First-principles data

According to DFT (LDA), the (0 1 0) monoclinic La6GeTe3S2 surface (space group C2/m) (6.4 Å thick layer) (remark: doubtful: it includes the strain energy of another functional's geometry) has a surface energy of 0.94 J/m2. According to MS-PBEl, Co8Fe4SiGe3 (space group Pm-3m) (remark: doubtful) has a spin polarisation near the Fermi level of -23.12 %. According to DFT-HSE06, a neutral Ru interstitial in La2Ru2GeSi (space group P4mm) (24-atom cell) has a density of states within about 0.4 eV of the Fermi level of 0.480 states/eV per atom. According to DFT-PBEsol, a Mg_Au center in tetragonal Na3AuO2 (space group P42/mnm) (1 in every 8 substituted) has a substitution energy of -0.85 eV. According to DFT-HSE06, a Ga_In^× center (site 2 of 2) in monoclinic Sc3In3Ga2N8 (space group C2/m) (vs. pure elements, 48 atoms/cell) (remark: doubtful: it includes the strain energy of another functional's geometry) has a formation energy of -0.58 eV. According to AM05, monoclinic Si2S3O (space group C2) (remark: doubtful: it includes the strain energy of another functional's geometry) has a formation energy of -1.08 eV/atom. According to PET-OMAD-S (machine-learned potential), hexagonal YScPt (space group P-62m) has an elastic constant C44 of 33.48 GPa, a Poisson's ratio (Hill average) of 0.355, a longitudinal speed of sound in a polycrystal of 3.957 km/s, a transverse speed of sound in a polycrystal of 1.876 km/s and an elastic Debye temperature of 224.9 K. At the DFT-r2SCAN level, orthorhombic MgCd2Se3 (space group Imm2) shows a lattice constant a of 4.299 Å, a lattice constant b of 12.87 Å and a lattice constant c of 6.059 Å. According to DFT-PBEsol, ErGa (space group Cmcm) has a lattice constant a of 4.280 Å, a lattice constant b of 10.80 Å, a lattice constant c of 4.082 Å, a density of 8.339 g/cm³, a mean distance to the nearest neighbour of 2.815 Å and a shortest distance between two atoms of 2.592 Å. According to DFT-r2SCAN, an O_i^× center in tetragonal MgPd14In (space group P4/mmm) (vs. pure elements, 32 atoms/cell) has a formation energy of 0.34 eV. At the DFT-PBEsol level, a N_O center in tetragonal Cu2CdO4 (space group I41/a) (1 in every 16 substituted) shows a net spin moment of the cell of 1 μB and a largest spin moment on one atom of 0.508 μB. At the WC level, the (0 0 1) tetragonal ordered Sr0.8Ca0.2O surface (space group I4/m) (7.6 Å thick layer) shows an ionization potential of 3.13 eV. According to DFT-r2SCAN, a Ta_Al^× center in hexagonal Ta4Al3 (space group P6/mmm) (supercell size: 28 atoms) has a mean outward shift of the defect site's first shell of neighbours of -0.004 Å and a largest shift of a host atom of 0.041 Å. According to PET-OMat-S (machine-learned potential), the (10-10) hexagonal YIrBi surface (space group P-62m) (6.6 Å thick layer) has a surface energy of 0.91 J/m2. According to HISS, the (1 0 0) orthorhombic Ba2PbF6 surface (space group Immm) (6.4 Å thick layer) has a calculated band gap of 6.59 eV. According to DFT-PBEsol, the (11-20) hexagonal SrPdSb surface (space group P63/mmc) (9.0 Å thick layer) has a surface energy of 0.96 J/m2.